decomposition of surface-bound CHOH to surface-bound COH and hydrogen adatom on Ru(0001); rev-vdW-DF2 (remark: not checked against measurements); reaction energy at infinite separation of the adsorbed species: -0.92 eV
decomposition of surface-bound CHCHCHCHCHCC to surface-bound CCHCHCHCHCC and hydrogen adatom on Mo(110); optB88-vdW//rev-vdW-DF2 (remark: not checked against measurements); reaction energy at infinite separation of the adsorbed species: -0.34 eV
SiHCl_ads → SiCl_ads + H_ads on silicon-terminated tetragonal MoSi<sub>2</sub>(112); RPBE//rev-vdW-DF2 (remark: not checked against measurements; the surface itself rearranges); reaction energy at infinite separation of the adsorbed species: -0.19 eV
Si<sub>28</sub>B<sub>24</sub>N<sub>54</sub>C<sub>8</sub>H<sub>10</sub> model of amorphous SiBCN with 8 at.% hydrogen, reaction B-C + H2O → B-OH + H-C of one molecule with one B-C bond, for a representative 1.6 Å bond between the B under attack (bound to 2 N, 1 C) and the leaving-group C (bound to 4 B, at 108°, 118° and 119° to the bond); rev-vdW-DF2 on r2SCAN+rVV10 geometries (remark: the same calculation in r2SCAN+rVV10 missed its lab check on reaction energies; the glass is a bond-switching model; this glass's gap and easiest reactions may be those of defects); energy change on reaction, starting from the free gas and the gas-free glass (negative when favoured): 0.69 eV
clean W(110), reaction HfCp(NMe2)3 → Hf(C5H5)(NMe2)2* + NMe2* (HfCp(NMe2)3 = (cyclopentadienyl)tris(dimethylamido)hafnium) at a full inhibitor layer of isopropanol (bound by iPrOH → C3H7O* + ½ H2; 4.0 per nm²), less one molecule per cell,, A = 1.48 nm² per cell; optB88-vdW//r2SCAN+rVV10 (remark: not checked against measurements; a product has no bond to the surface, and might desorb; the inhibitors move aside, over an unknown barrier); reaction energy to the adsorbed products, relative to the separated reactants: 0.74 eV
elementary step CH<sub>2</sub>N* → HCN* + H* at the Al/Sc-terminated (111) surface of Al<sub>3</sub>Sc; RPBE//rev-vdW-DF2 (remark: not checked against measurements); reaction energy at infinite separation of the adsorbed species: 0.44 eV
otherwise hydrogen-terminated Si(111) surface, reaction GaCl3(g) → GaCl2* + Cl* (dissociative adsorption) at two neighbouring top atoms (bare Si and bare Si), A = 1.15 nm² per surface cell; r2SCAN+rVV10 (remark: not checked against measurements); product energy referenced to the separated reactants: -3.04 eV
reaction Si2* → 2 Si* on Co/Si-terminated CoSi(100); r2SCAN+rVV10//rev-vdW-DF2 (remark: not checked against measurements; the slab's lower magnetic state isn't used); reaction energy at infinite separation of the adsorbed species: 0.32 eV